Q: What does HSE06 hybrid DFT give for a complex of a Lu-for-Hf substitution and a Zr-for-Hf substitution in monoclinic HfO₂ (P2₁/c) (charge 0, spin 1/2, about C1 symmetry, nucleus: Hf with 7 O at 2.04 to 2.21 Å, 2.21 Å from the atom with the most spin) (remark: the isotropic part lacks core polarization)?
A: The ¹⁷⁷Hf A-tensor eigenvalue of smallest magnitude is -13.5 MHz, the ¹⁷⁷Hf A-tensor eigenvalue of intermediate magnitude is -14.4 MHz and the largest-magnitude principal value of the ¹⁷⁷Hf hyperfine tensor is -16.0 MHz.